First-principles data

MS1 run on Nb2WIrO8 (Imm2, orthorhombic) finished: calculated band gap = 0.0 eV
vdW-DF3-opt1 run on La2Fe2CoPtB4 (C222) finished: density of states within about 0.2 eV of the Fermi level = 0.497 states/eV per atom
GLLB-SC run on As2SO2 (C2, monoclinic), (001) in-plane biaxial strain of +4.5%, no out-of-plane cell relaxation finished: hole mass (harmonic mean over directions) = 1.418 m_e
DFT (r2SCAN) run on InAlGe2O7 (C2/m) finished: mean electron effective mass = 0.32 electron masses
GAM run on CuAlSe2 (Cm), on the lattice of CuAlS2 finished: onset of strong absorption (10 per μm) = 2.667 eV, reflectance at 589 nm = 27.07 %, refractive index at 589 nm = 3.142, extinction coefficient at 589 nm = 0.277, refractive index at 193 nm = 2.314, extinction coefficient at 193 nm = 2.308 [observed: unstrained CuAlSe2 (chalcopyrite, I-42d): refractive index 2.6]
PET-OMat-S (machine-learned potential) run on NbCo2B4 (Immm, orthorhombic) finished: lowest optical phonon at the zone centre (negative if imaginary) = 191.2 cm⁻¹
hybrid DFT (HSE06) run on KLaI4 (P4/mmm, tetragonal) (remark: doubtful: two programs disagree under PBEsol) finished: calculated smallest direct gap = 3.015 eV
PET-OMat-S+D3(BJ) (machine-learned potential) run on Ag3PSe4 (Pmn21), +3% biaxial strain in the (001) plane, other dimensions held finished: energy relative to the unstrained cell = 13.09 meV/atom, mean in-plane stress, positive in tension = 2.752 GPa